DFT results

Within r²SCAN with half a core hole, an O atom (neighbours Ga at 1.81 Å (which has 4 O), In at 2.06 Å (6 O), In at 2.10 Å (5 O)) in InGaZnO4 in the amorphous phase (defect-free, melt-quenched sample 8, broadened by 1 eV, energy scale aligned to the experimental peak of ZnO) (remark: not checked against measurements; a learned potential made the glass) is found to have an O K-edge σ_abs at peak 1 of 3 of 0.75 Mb, a peak absorption cross section at the oxygen K edge (2nd peak out of 3) of 0.97 Mb and an O K-edge absorption cross section at the 3rd of 3 peaks of 0.95 Mb.